DFT-r2SCAN predicts that interstitial Al in Hf4Co2Cd5 in P2/m has a change in total magnetic moment of the cell on adding one Al atom of 0.00 μ_B.
r²SCAN+rVV10 gives TlPt2Se3 in #164 a magnetization M of 0.0 μB per atom.
DFT-r2SCAN gives NaBi3O4Br2 in Cmcm an enthalpy of formation of -1.4 eV atom⁻¹.
r²SCAN+rVV10 gives Cd2Sn2SbP3 in C2 a magnetization M of 0.0 μB per atom.
DFT-r2SCAN predicts that Ni20B8Cl in #2 (no spin) has an enthalpy of formation of -0.1 eV atom⁻¹.
DFT-r2SCAN predicts that rhombohedral silver antimony ditelluride(01-12) has a surface energy of 0.2 J m-2.
r²SCAN+D4 predicts that MoAs2O7 in #14 has a low-frequency dielectric constant of 7.
DFT-r2SCAN predicts that kesterite-type copper magnesium tin sulfide has an enthalpy of formation of -0.7 eV atom⁻¹.
DFT-r2SCAN predicts that SrAcIn(10-12) in #194 has a vacuum work function of 2.9 eV.
DFT-r2SCAN predicts that Lu2Pd2Sn(201) in #127 has a vacuum work function of 3.8 eV.
r²SCAN+D4 predicts that TaSe5(041) in #63 has a vacuum work function of 4.5 eV.
DFT-r2SCAN gives α-LiMgP a density ρ of 1.92 g/cm³, an energy relative to competing phases of -89 meV atom⁻¹ and a cohesive energy Ec of 3.13 eV atom⁻¹.
DFT-HSE06 predicts that SiSe2 in P21/c has a computed smallest valence-to-conduction band separation at the same k-point of 3.25 eV.
the study of a defect (r²SCAN+rVV10, against HSE06's band edges) predicts that an oxygen interstitial in ordered GaSb0.75As0.25 in #121 has a formation energy of the defect with the Fermi level at mid-gap, under growth conditions that favour it of 2.17 eV and a formation energy of the interstitial with the Fermi level at midgap, referenced to the pure element of -1.13 eV.
r²SCAN+rVV10 gives Ba2ZrSe2S2 in I4/mmm a magnetization M of 0.0 μB per atom.
r²SCAN+rVV10 gives SnTe5(11-23) in #164 a surface energy of 0.4 J m-2.
DFT-PBEsol predicts that Hf5ZrN6 in #12 has a magnetization M of 0.0 μB per atom.
DFT-r2SCAN gives Pb2MnReO6 in C2/m a magnetization M of 0.4 μB per atom.
derived from r²SCAN, and from the RPA on the lowest face (on RPBE's orbitals, with r²SCAN's relaxation) predicts that ScMgNi in #63 has a product of shear modulus and interatomic spacing divided by the surface energy in the random phase approximation of 8.95.
DFT-r2SCAN gives KCu2Se2 in I4/mmm a density ρ of 5.02 g/cm³, an energy relative to competing phases of -23 meV atom⁻¹, a cohesive energy Ec of 3.39 eV atom⁻¹ and an electronic DOS g(EF) of 0.52 per eV per atom.
DFT-r2SCAN predicts that UAl2Ge in #123 has a density ρ of 7.89 g/cm³, an energy relative to competing phases of -6 meV atom⁻¹, a cohesive energy Ec of 4.46 eV atom⁻¹ and an electronic DOS g(EF) of 0.60 per eV per atom.
r²SCAN, from the Fermi surface gives Heusler Rh2MnGe in #225 an average Drude plasma frequency of 4.68 eV.
DFT-r2SCAN predicts that CaYRh4 in #216 has a computed electronic band gap of 0.0 eV.
DFT-r2SCAN predicts that the (10-10) surface of SrCuSb in P63/mmc has a surface energy of 0.7 J m-2.